Calculated properties

Q: What does GFN1-xTB (tight binding) give for AlAsGa2P2 in Cm, No. 8 (+1.6% strain along [100], no Poisson relaxation)?
A: The ΔE vs. the undeformed cell is 2.110 meV atom⁻¹ and the longitudinal stress in uniaxial tension (+) or compression (−) is 1.856 GPa.

Q: What does SevenNet-l3i5+D3(BJ) (machine-learned potential) give for Hg2Zn3Se4Te in R3m (+1% biaxial strain in the (0001) plane)?
A: The ΔE vs. the undeformed cell is 1.414 meV atom⁻¹ and the average in-plane stress (σ_xx + σ_yy)/2 (tensile > 0) is 0.847 GPa.

Q: What does r2SCAN meta-GGA give for tetragonal BaPbO3 in I4/mcm (-1% biaxial strain in the (100) plane)?
A: The ΔE vs. the undeformed cell is 2.151 meV atom⁻¹ and the average in-plane stress (σ_xx + σ_yy)/2 (tensile > 0) is -2.242 GPa.

Task: estimate the rVV10 result for Hg2Te2Se3S in Cm (-0.75% biaxial strain in the (001) plane).
Answer: ΔE vs. the undeformed cell 0.939 meV atom⁻¹ and average in-plane stress (σ_xx + σ_yy)/2 (tensile > 0) -0.727 GPa

Task: estimate the MACE-MPA-0 (machine-learned potential) result for CdPtW in P4/nmm, No. 129 ((001)-plane biaxial strain: +3%).
Answer: ΔE vs. the undeformed cell 21.86 meV atom⁻¹ and average in-plane stress (σ_xx + σ_yy)/2 (tensile > 0) 6.107 GPa

Task: estimate the DFT (PBEsol) result for GeSi3 in P-6m2 (-3% biaxial strain in the (0001) plane, other dimensions held).
Answer: ΔE vs. the undeformed cell 28.05 meV atom⁻¹ and average in-plane stress (σ_xx + σ_yy)/2 (tensile > 0) -7.733 GPa

Task: estimate the r2SCAN meta-GGA result for Br4Rb2Se in I4/mmm, No. 139 ((110)-plane biaxial strain: +2%).
Answer: ΔE vs. the undeformed cell 1.707 meV atom⁻¹ and average in-plane stress (σ_xx + σ_yy)/2 (tensile > 0) 0.341 GPa

Q: What does DFT (PBEsol) give for BeSeTeZn in Pmm2, No. 25 (+3.6% strain along [001], no Poisson relaxation)?
A: The ΔE vs. the undeformed cell is 7.973 meV atom⁻¹ and the longitudinal stress in uniaxial tension (+) or compression (−) is 3.251 GPa.

Q: What does SevenNet-l3i5 (machine-learned potential) give for inverse Heusler Mn2RuSn in F-43m, No. 216 ((111)-plane biaxial strain: -0.5%)?
A: The ΔE vs. the undeformed cell is 0.226 meV atom⁻¹ and the average in-plane stress (σ_xx + σ_yy)/2 (tensile > 0) is -0.470 GPa.

Q: What does r2SCAN meta-GGA give for PbSnSSe in P2/m (+1.6% biaxial strain in the (010) plane, other dimensions held)?
A: The ΔE vs. the undeformed cell is 4.979 meV atom⁻¹ and the average in-plane stress (σ_xx + σ_yy)/2 (tensile > 0) is 1.827 GPa.

Q: What does PET-OMat-S (machine-learned potential) give for AlGaN5Sc3 in R3m, No. 160 (+1.5% axial strain in the [0001] direction)?
A: The ΔE vs. the undeformed cell is 2.290 meV atom⁻¹ and the longitudinal stress in uniaxial tension (+) or compression (−) is 3.765 GPa.

Q: What does r2SCAN meta-GGA give for B4 OZn ((10-10)-plane biaxial strain: -1.2%)?
A: The ΔE vs. the undeformed cell is 1.968 meV atom⁻¹ and the average in-plane stress (σ_xx + σ_yy)/2 (tensile > 0) is -2.218 GPa.

Task: estimate the PET-MAD-S 1.6 (machine-learned potential) result for AlN in P4_2/mnm, No. 136 (+3% strain along [110], no Poisson relaxation).
Answer: ΔE vs. the undeformed cell 9.698 meV atom⁻¹ and longitudinal stress in uniaxial tension (+) or compression (−) 9.470 GPa

Q: What does r2SCAN meta-GGA give for cubic diamond (C) (+1.2% axial strain in the [111] direction)?
A: The ΔE vs. the undeformed cell is 2.917 meV atom⁻¹ and the longitudinal stress in uniaxial tension (+) or compression (−) is 14.12 GPa.

Task: estimate the PET-OMAD-S+D3(BJ) (machine-learned potential) result for gamma-BrH4N in P4/nmm, No. 129 (+0.75% axial strain in the [100] direction).
Answer: ΔE vs. the undeformed cell 0.053 meV atom⁻¹ and longitudinal stress in uniaxial tension (+) or compression (−) 0.199 GPa

Task: estimate the r2SCAN+D3(BJ) result for PSi in P-3m1, No. 164 ((0001)-plane biaxial strain: +2%).
Answer: ΔE vs. the undeformed cell 10.30 meV atom⁻¹ and average in-plane stress (σ_xx + σ_yy)/2 (tensile > 0) 3.982 GPa

Q: What does r2SCAN meta-GGA give for As4Cd4CsK2Rb in C2/m, No. 12 (+2.4% strain along [001], no Poisson relaxation)?
A: The ΔE vs. the undeformed cell is 4.588 meV atom⁻¹ and the longitudinal stress in uniaxial tension (+) or compression (−) is 1.875 GPa.

Q: What does MACE-MPA-0 (machine-learned potential) give for epsilon-Au3In ((001)-plane biaxial strain: -0.75%)?
A: The ΔE vs. the undeformed cell is 0.469 meV atom⁻¹ and the average in-plane stress (σ_xx + σ_yy)/2 (tensile > 0) is -0.530 GPa.

Task: estimate the optB88-vdW result for Mo2Se2Te4W in P3m1, No. 156 ((0001)-plane biaxial strain: -1%).
Answer: ΔE vs. the undeformed cell 2.650 meV atom⁻¹ and average in-plane stress (σ_xx + σ_yy)/2 (tensile > 0) -1.660 GPa

Task: estimate the PET-OMat-S (machine-learned potential) result for InGa2P3 in I-4m2 (+3% biaxial strain in the (001) plane).
Answer: ΔE vs. the undeformed cell 12.90 meV atom⁻¹ and average in-plane stress (σ_xx + σ_yy)/2 (tensile > 0) 2.986 GPa

Task: estimate the DFT-LDA result for AsAuCs2 in Cmcm, No. 63 ((001)-plane biaxial strain: -1.5%) (remark: doubtful: it relaxed to a cell whose proportions differ from the given one's by over 8%).
Answer: ΔE vs. the undeformed cell 2.715 meV atom⁻¹ and average in-plane stress (σ_xx + σ_yy)/2 (tensile > 0) -0.946 GPa

Task: estimate the r2SCAN-L result for delafossite AgInO2 ((11-20)-plane biaxial strain: -0.8%).
Answer: ΔE vs. the undeformed cell 1.779 meV atom⁻¹ and average in-plane stress (σ_xx + σ_yy)/2 (tensile > 0) -1.988 GPa

Q: What does DFT (PBEsol) give for BeMgS4Zn2 in P-42m, No. 111 ((100)-plane biaxial strain: -0.5%)?
A: The ΔE vs. the undeformed cell is 0.277 meV atom⁻¹ and the average in-plane stress (σ_xx + σ_yy)/2 (tensile > 0) is -0.479 GPa.

Task: estimate the MACE-MPA-0 (machine-learned potential) result for CdS in R3m, No. 160 ((0001)-plane biaxial strain: +0.75%).
Answer: ΔE vs. the undeformed cell 0.796 meV atom⁻¹ and average in-plane stress (σ_xx + σ_yy)/2 (tensile > 0) 0.645 GPa

Q: What does r2SCAN+D3(BJ) give for Mo3SSe4Te in Cm, No. 8 ((100)-plane biaxial strain: -1.2%)?
A: The ΔE vs. the undeformed cell is 2.242 meV atom⁻¹ and the average in-plane stress (σ_xx + σ_yy)/2 (tensile > 0) is -1.476 GPa.

Q: What does GFN1-xTB (tight binding) give for In2GaN3 in P-3m1 (-0.75% uniaxial strain along [0001])?
A: The ΔE vs. the undeformed cell is 0.293 meV atom⁻¹ and the longitudinal stress in uniaxial tension (+) or compression (−) is -1.013 GPa.

Task: estimate the PET-MAD-S 1.6 (machine-learned potential) result for SrSnO3 in Imma (+1.5% shear strain between [010] and [100]).
Answer: ΔE vs. the undeformed cell 0.307 meV atom⁻¹ and shear stress 0.635 GPa

Q: What does r2SCAN meta-GGA give for HIOSr in P6_3mc, No. 186 ((0001)-plane biaxial strain: -2%)?
A: The ΔE vs. the undeformed cell is 4.751 meV atom⁻¹ and the average in-plane stress (σ_xx + σ_yy)/2 (tensile > 0) is -1.723 GPa.

Task: estimate the PET-OMat-S (machine-learned potential) result for Cu2HgGeS2Te2 in C2 (-2% biaxial strain in the (010) plane).
Answer: ΔE vs. the undeformed cell 3.813 meV atom⁻¹ and average in-plane stress (σ_xx + σ_yy)/2 (tensile > 0) -1.269 GPa

Q: What does r2SCAN+D4 give for AlAs3Ga3P in Pmm2, No. 25 (ε_biax = +1.5% in the (001) plane, all other strains zero)?
A: The ΔE vs. the undeformed cell is 5.411 meV atom⁻¹ and the average in-plane stress (σ_xx + σ_yy)/2 (tensile > 0) is 2.553 GPa.

Q: What does MACE-MPA-0 (machine-learned potential) give for O6SbTeTl in P312, No. 149 ((0001)-plane biaxial strain: -1%)?
A: The ΔE vs. the undeformed cell is 2.428 meV atom⁻¹ and the average in-plane stress (σ_xx + σ_yy)/2 (tensile > 0) is -2.270 GPa.

Q: What does r2SCAN meta-GGA give for Ba2F6Pb in Immm, No. 71 ((010)-plane biaxial strain: +0.8%)?
A: The ΔE vs. the undeformed cell is 0.764 meV atom⁻¹ and the average in-plane stress (σ_xx + σ_yy)/2 (tensile > 0) is 0.802 GPa.